PBEsol run on asymmetric 52.2° grain boundary (5 -11 3)/(-5 -9 7) (Σ31) in L12 Al3Sc (remark: not checked against measurements) finished: interfacial energy of the grain boundary = 1.03 J/m2
RPBE//rev-vdW-DF2 run on surface reaction CHCCH_ads → CHCC_ads + H_ads on single-crystal Mo(321) (remark: not checked against measurements) finished: ΔE_rxn (species adsorbed separately) = -0.54 eV
rev-vdW-DF2//r2SCAN+rVV10 run on clean Co(0001) surface, reaction CoCp2 → C10H9Co* + H* (by C-H scission; CoCp2 = bis(cyclopentadienyl)cobalt) at a full inhibitor layer of aniline (bound by aniline → C6H6N* + ½ H2; 2.0 per nm²), slab cell with a surface area of 1.47 nm² (remark: not checked against measurements; its electronic state is in doubt; the inhibitors move aside, over an unknown barrier) finished: E(adsorbed products) − E(separated reactants) = -1.02 eV
HSE06 on r2SCAN geometries run on amorphous InGaZnO4 of low density (5.53 g/cm³), O atom (bonded to 2 In, 1 Ga and 1 Zn; 3.82 Å from the defect) at interstitial H (charge -1; as H on metal; nearest metals Ga at 1.6 Å, In at 2.5 Å, In at 2.5 Å, Zn at 2.6 Å and Ga at 2.6 Å) (remark: such values missed their lab check; a learned potential made the glass; usually not the lowest form at this charge) finished: ¹⁷O QCC (C_Q) = -2.71 MHz
LAK on r2SCAN geometries run on amorphous In-Ga-Zn oxide (In:Ga:Zn = 4:2:3), Ga atom (bonded to 4 O; 3.74 Å from the defect) at an O vacancy (charge +2; the missing O was bonded to 1 In, 1 Ga and 1 Zn; nearest metals Zn at 2.0 Å, Ga at 2.5 Å, In at 2.5 Å, Zn at 3.2 Å and Ga at 3.6 Å) (remark: such values missed their lab check; a learned potential made the glass) finished: NQCC C_Q for Ga-71 = -10.9 MHz
LAK on r2SCAN geometries run on non-crystalline In–Ga–Zn oxide with [In]:[Ga]:[Zn] = 2:2:1, O atom (bonded to 1 In, 1 Ga and 1 Zn at 1.84 to 2.20 Å), sample 7, generated by quenching, no defect introduced (remark: such values missed their lab check; a learned potential made the glass) finished: ¹⁷O QCC (C_Q) = -2.99 MHz
r2SCAN run on non-crystalline In–Ga–Zn oxide with [In]:[Ga]:[Zn] = 2:1:1, Ga atom (bonded to 4 O; 2.81 Å from the defect) at interstitial H (charge +1; as a hydroxyl; nearest metals Ga at 2.3 Å, In at 2.4 Å, Ga at 2.5 Å, Ga at 2.8 Å and In at 3.0 Å) (remark: such values missed their lab check; a learned potential made the glass) finished: NQCC C_Q for Ga-71 = 19.9 MHz, ηQ = 0.48
HSE06 on r2SCAN+rVV10 geometries run on tetragonal (P42/nmc) ZrO2 with Mg on 6.25% of the cation sites and compensating vacancies on 3.12% of the O sites, clamped to the polar phase's (001) plane at +2% biaxial strain, in its own lowest orientation, one quasi-random Zr30Mg2O62 cell (remark: not checked against measurements; the tetragonal cell is distorted, and is tetragonal only on average) finished: calculated band gap (counting any defect levels) = 5.5 eV